DFT results

formula, space group, method, remark, result
NaTi2SnB3, P-3m1, r2SCAN, -, volume 13 Å³ per atom
MoPt2P7F24(11-20) surface, R3m, r²SCAN+rVV10, -, ionization potential 5.9 eV
Pd3Cs6C4(02-21) surface, R-3, r2SCAN, perhaps lowered by a distortion, surface energy 0.4 J/m²
Au2Ag3Cu(100) surface, C2/m, r2SCAN, -, surface energy 1.1 J/m²